First-principles data

formula, symmetry, system, method, remark, result
initially unpassivated rhodium (100) surface with hydrogen adsorbed to an areal density of 3.5 atoms/nm², -, 1.15 nm² cell, RPBE//r2SCAN+rVV10, r2SCAN+rVV10 missed its lab check on level shifts, work function 5.07 eV; change in work function from the unmodified surface 0.15 eV
an adlayer of ZrCp on Al-terminated D023-ZrAl3(110), -, 1.47 nm² cell, rev-vdW-DF2, "a forced packing, past saturation", work function (4.8 per nm²) 3.28 eV; mean Bader charge per adsorbate (4.8 per nm²) 0.39 e; work function (5.4 per nm²) 3.12 eV; mean Bader charge per adsorbate (5.4 per nm²) 0.30 e
"a rearranged form of bare C54-TiSi2(001), after adsorbing 15.3 O per nm²", -, 1.57 nm² cell, rev-vdW-DF2//r2SCAN+rVV10, "a rebuilt layer, which a real surface needn't reach", work function 4.88 eV; change in work function from the unmodified surface 0.30 eV
CuAl2, I4/mcm, "free-standing 0.8 nm thick (100) film, 8 atomic layers, both faces Al-terminated and cut 1.09 Å above the next Al layer, with 3.5 Cl atoms/nm² adsorbed in an ordered layer on the top face", r²SCAN, this method missed its lab check on elements' work functions, work function (mean of the top and bottom faces) 4.95 eV